DFT results

Task: estimate the r2SCAN meta-GGA result for an O atom (bonded to 1 In, 1 Ga and 1 Zn; 1.97 Å from the defect) at interstitial H (charge -1; as a hydroxyl; nearest metals In at 2.6 Å, Zn at 2.7 Å, In at 2.7 Å, Ga at 3.0 Å and Ga at 3.1 Å) in low-density non-crystalline InGaZnO4 (mass density 4.75 g/cm³) (remark: not checked against measurements; a learned potential made the glass; metals trap two of the electrons, and in HSE06 such forms are almost never as stable as charge +1; without the cell's charged background, about 0.2 eV higher per unit of positive charge; with the core hole its sign may differ).
Answer: initial-state O 1s core-level binding energy shift relative to the O average in the defect-free film 0.13 eV and ΔE_B(O 1s, initial state) with respect to the same site in the defect-free cell -0.38 eV